clean Ge(001)-2×1, reaction SbH3(g) → SbH2* + H* (dissociative adsorption) at neighbouring atoms of two dimers in one row (bare Ge and bare Ge), 2.56 nm² cell by HSE06-D3(BJ)//r2SCAN+rVV10 (remark: r2SCAN+rVV10 missed its lab check on barriers; a barrierless path may exist) -> activation energy from the adsorbed state 0.38 eV, apparent activation energy (TS relative to the separated reactants) -0.66 eV, barrier for the reverse reaction 1.20 eV
1T-PtS2 monolayer, free-standing, with one top-side S point vacancy and one Mn atom, saddle-point geometry for through-sheet diffusion by r2SCAN+rVV10 -> out-of-plane position relative to the sheet center plane 0.05 Å, net atomic charge of Mn from Bader analysis 1.18 e, Hirshfeld-partitioned spin magnetization on Mn 3.84 Bohr magnetons, spin moment of the whole cell (N↑ − N↓) 3 Bohr magnetons, minimum Mn–S distance 2.23 Å, minimum Mn–Pt distance 2.44 Å
bare, unpassivated (-111) surface of the monoclinic polymorph of HfO2, F atom (bonded to 3 Hf of the surface) of reacted WF6 (split into F5W (on Hf and O) and F (on Hf)), adsorbed at an areal density of 0.76/nm² by r2SCAN ΔSCF on r2SCAN+rVV10 geometries (remark: its lab check passed, but had no case like this; other products may be lower) -> F 1s XPS binding energy referred to the vacuum level of the surface before adsorption and calibrated to a single measured peak 690.62 eV
an adlayer of atomic O on Si-terminated C54-TiSi2(111), 1.36 nm² cell by r2SCAN+rVV10//rev-vdW-DF2 (remark: not checked against measurements; the surface itself rearranges; at best metastable in rev-vdW-DF2; may be far too high, as forms that rebuild the surface were set aside) -> average formation energy per adsorbed species at 18.4 per square nanometre, relative to O2 in the gas phase -3.75 eV
Dy2O3 (space group Ia-3), interstitial C by DD-RSH-CAM (remark: a lower state may be missing; the host's gap may be too wide; this method missed its lab check; 4f levels left out) -> (4+/2+) thermodynamic transition level above the valence band edge 3.46 eV, (4+/2+) thermodynamic transition level below the conduction band edge 3.28 eV, (2+/1+) thermodynamic transition level above the valence band edge 4.16 eV, (2+/1+) thermodynamic transition level below the conduction band edge 2.57 eV, (1−/2−) thermodynamic transition level above the valence band edge 5.66 eV, (1−/2−) thermodynamic transition level below the conduction band edge 1.08 eV
alpha-quartz SiO2 (space group P3221), P on Si's site next to a vacancy of O, net spin 0 μB at charge +3 and 1 μB at charge +2, in a metastable form at charge +2 by HSE06 hybrid DFT (remark: it has rearranged away from the named sites; the pair isn't bound at some charges; an unsure charge correction; such values missed their lab check) -> emission linewidth at 0 K for hole capture by the +2 charge state 0.70 eV
CH3C(CH)(O)O(ads) → CH3C(O)O(ads) + CH(ads) on Ru(10-11) by rev-vdW-DF2 (remark: not checked against measurements) -> ΔE_r (each adsorbed species calculated separately) -1.42 eV
interstitial H near the interface of amorphous HfO2 on amorphous InGaZn4O7, 1.6 Å into the amorphous InGaZn4O7 from interface 2, bonded to 1 O at charge +1, bonded to 1 Hf + 2 Zn at charge -1 by HSE06 hybrid DFT (remark: one site in one model; one charge is only metastable; its depth differs with its charge; this method missed its lab check) -> ε(+1/-1) − E_VBM, a-InGaZn4O7 3.78 eV, E_C − E_t (+1/-1, a-InGaZn4O7) -1.30 eV, ε(+1/-1) − E_VBM, a-HfO2 3.80 eV, E_C − E_t (+1/-1, a-HfO2) 1.76 eV
amorphous InGaZnO_x (In/Ga/Zn molar ratio 5/1/3), O atom (bonded to 3 In and 1 Zn at 2.06 to 2.23 Å), melt-quench model no. 4, without defects by HSE06 on r2SCAN geometries (remark: such values missed their lab check; a learned potential made the glass; the sign means little, as η is near 1) -> C_Q(¹⁷O) 1.25 MHz
amorphous InGaZnO4 with a low mass density of 5.53 g cm⁻³, O atom (bonded to 2 In, 1 Ga and 1 Zn at 1.85 to 2.39 Å), melt-quench model no. 4, without defects by r2SCAN with semicore states (remark: such values missed their lab check; a learned potential made the glass) -> C_Q(¹⁷O) -3.33 MHz
monoclinic zirconium(IV) oxide, Zr-site vacancy, net magnetization 0 μB (q = -2), 1 μB (q = -3), metastable geometry for q = -2 by HISS (remark: one charge is never the lowest (negative U); this method missed its lab check) -> (2−/3−) thermodynamic transition level above the valence band edge 2.38 eV, (2−/3−) thermodynamic transition level below the conduction band edge 3.76 eV
SiMe4 adsorbed on bare rutile TiO2(110), coverage 0.87 × 10¹⁴ cm⁻², molecular state by r2SCAN+rVV10 (remark: not checked against measurements; depends on the slab's thickness) -> E_ad (negative values indicate attraction to the surface) -0.81 eV
(10-13)[1-210] STGB in hcp Re by RPBE (remark: the same calculation in r2SCAN missed its lab check) -> γ_GB 0.541 J/m^2
Cd–Tl pair (neutral atoms, isolated), pair energy minus the sum of the isolated-atom energies, lowest state found by scalar-relativistic MP2 (remark: not checked against measurements; lacks spin-orbit coupling, which matters here) -> E_int at R = 2 Å 4.790 eV, E_int at R = 2.2 Å 1.961 eV, E_int at R = 2.4 Å 0.690 eV, E_int at R = 2.6 Å 0.106 eV, E_int at R = 2.8 Å -0.156 eV
pristine α-Al2O3(0001), Si atom (bonded to 4 Cl) of intact adsorbed SiCl4, adsorbed at an areal density of 0.73/nm² by PBEsol ΔSCF on r2SCAN+rVV10 geometries (remark: its lab check passed, but had no case like this; at best metastable, as a reacted form is lower) -> Si 2p3/2 XPS binding energy referred to the vacuum level of the surface before adsorption and calibrated to a single measured peak 109.58 eV
Cl at the Ir(111)/α-quartz SiO2(0001) coincidence interface with O-terminated SiO2, 0.83 nm² of interface per solute atom, surface cell ratio 13:4, relative rotation 13.9°, residual SiO2 strain -0.4% / -0.4% by DFT (PBEsol) (remark: the same calculation in r2SCAN missed its lab check; an idealized interface, with no sites tried inside the SiO2; the partner has distorted; the fracture surfaces are metastable; the bare oxygen-rich face may have a lower form) -> change in ideal work of separation per segregant atom, Rice-Wang thermodynamic model, segregant on the Ir fracture surface (negative if embrittling) -2.06 eV
the gas-phase dissociative electron attachment e⁻ + ZrOI → ZrI⁻ + O by PBE0-D3(BJ)//ωB97X-D3(BJ) (remark: not checked against measurements) -> thermochemical reaction threshold ΔE(0 K) 6.58 eV
S at the fcc Cu Σ9 (221)[1-10] symmetric tilt GB, solute coverage of one atom per 0.77 nm² by DFT (PBEsol) (remark: only its sign in r2SCAN was checked against measurements) -> ΔW_sep per solute atom (Rice-Wang), solute at the most stable site of either fracture surface, negative for embrittlement -1.61 eV
CH3NCH(ads) → CH3N(ads) + CH(ads) on Mo(110) by rev-vdW-DF2 -> d_TS(C-N), breaking bond 1.96 Å, imaginary frequency of the transition state (magnitude, rigid slab) 428 cm^-1, total net Bader charge of the adsorbed species in the TS geometry -1.32 e, ΔE_ZPE‡ for the forward reaction -0.07 eV
gaseous ZrOBr⁺, cation of: bromooxozirconium by ωB97M-V//ωB97X-D3(BJ) -> ground state multiplicity M 1
cobalt metal (space group Fm-3m, cubic), freestanding (110) thin film (t = 0.49 nm), 4-atomic-layer film with current flowing along [1-10] at 300 K by RPBE on rescaled PBEsol geometries (remark: not checked against measurements) -> ballistic Landauer conductance per unit width at μ − E_F = -0.2 eV 8.68 G₀/nm, ballistic Landauer conductance per unit width at μ − E_F = -0.1 eV 9.67 G₀/nm, ballistic Landauer conductance per unit width at μ − E_F = +0.1 eV 8.91 G₀/nm, ballistic Landauer conductance per unit width at μ − E_F = +0.2 eV 9.33 G₀/nm
NiAl(110) slab with Al/Ni termination and a CH3 adsorbate layer, in-plane cell area 0.94 nm² by rev-vdW-DF2 (remark: not checked against measurements) -> average adsorption energy per adsorbate at a coverage of 1.1 nm⁻² (negative if bound) -1.69 eV, average adsorption energy per adsorbate at a coverage of 7.5 nm⁻² (negative if bound) -1.74 eV, average adsorption energy per adsorbate at a coverage of 8.5 nm⁻² (negative if bound) -1.76 eV, average adsorption energy per adsorbate at a coverage of 9.6 nm⁻² (negative if bound) -1.66 eV, average adsorption energy per adsorbate at a coverage of 10.7 nm⁻² (negative if bound) -1.53 eV
clean TiN (100) facet, MoCl5 adsorbed on a full inhibitor layer of acetic acid (bound by AcOH → C2H3O2* + ½ H2; 5.6 per nm²), A = 1.78 nm² per cell by rev-vdW-DF2//r2SCAN+rVV10 (remark: not checked against measurements; the adsorbed precursor is ionized, so this holds only at about one per cell) -> molecular adsorption energy (negative if bound) -1.46 eV
diamond (carbon), Mg substitutional, charge +1, spin 3/2, about Td symmetry, nucleus: C with 4 C at 1.49 to 1.55 Å, 1.49 Å from the atom with the most spin, mean of 12 alike by r2SCAN on HSE06 geometries -> net spin within the atom's Voronoi cell 0.009 electrons
gas-phase ion-pair formation e⁻ + AlMe2(iPr) → AlMe2⁺ + iPr⁻ + e⁻ by PBE0-D3(BJ)//ωB97X-D3(BJ) (remark: not checked against measurements) -> thermochemical reaction threshold ΔE(0 K) 9.46 eV
hydrogenated amorphous silicon carbonitride (a-SiCN:H, 39 at.% H, Si36N22C28H54 cell), reaction Si-N + H2O → Si-OH + H-N of one molecule with one Si-N bond, transition-state structure, one representative bond of initial length 1.72 Å between the attacked Si (bound to 4 N) and the departing N (bound to 3 Si, at 120° and 127° to the bond) by r2SCAN+rVV10 (remark: the glass is a bond-switching model; other bonds change too; the attacked bond doesn't fully break) -> Bader charge on the attacked Si atom 3.08 e, QTAIM charge of the leaving N atom -2.20 e, Bader charge q of the O from the incoming molecule -1.39 e, net Bader charge on the transferring H 0.54 e
the reactant complex of the gas-phase oxidative addition Mo(CO)5 + HI → MoHI(CO)5, singlet by r2SCAN-D4//ωB97X-D3(BJ) (remark: not checked against measurements) -> relative enthalpy at 298 K (vs. separated reactants) -66.9 kJ mol⁻¹
Cu replacing Al at the Σ3 (112) symmetric tilt boundary about [1-10] in Cu3Au-type Al3Sc, Al substitutional site, 2.8 Å off the boundary plane, 1 solute/1.64 nm² by r2SCAN meta-GGA (remark: not checked against measurements) -> solute binding energy relative to a substitutional site in bulk Al3Sc, negative if bound 0.03 eV
ZnO(0001) (wurtzite, hydroxylated, bridging OH 5.6/nm²), band of the antisymmetric Si-C stretch of CH3 bonded to Si (mixed with the rock of CH3 bonded to Si; one mode per cell) at the reacting site after the step O-H* + SiMe3(NMe2) → O-SiMe3* + HNMe2, in-plane cell area of 1.1 nm² by r2SCAN+rVV10 (remark: not checked against measurements; the slab has an unscreened polarization field; the product may have lower forms) -> surface-normal component of the infrared intensity per cell 0.4 km/mol
reaction Rh(CO)3(g) → Rh(CO)2(g) + CO(g) by CCSD(T)//ωB97X-D3(BJ) (remark: not checked against measurements) -> dissociation energy at 0 K 1.36 eV
gas-phase dissociative ionization e⁻ + Se(SiMe3) → Se + SiMe3⁺ + 2 e⁻ by B2GP-PLYP-D3(BJ)//ωB97X-D3(BJ) (remark: not checked against measurements) -> thermochemical reaction threshold ΔE(0 K) 9.59 eV
SiBr2Cl(ads) → SiBr2(ads) + Cl(ads) on Si-terminated TaSi2(10-12) by harmonic transition-state theory on optB88-vdW//rev-vdW-DF2 (remark: the same calculation in rev-vdW-DF2 missed its lab check on barriers) -> log10 k_fwd (s⁻¹) at 200 °C 11.0, log10 k_fwd (s⁻¹) at 300 °C 11.2, log10 k_fwd (s⁻¹) at 400 °C 11.4, lg(k_rev/s⁻¹) at 300 °C, site-normalised, unit coverages 9.7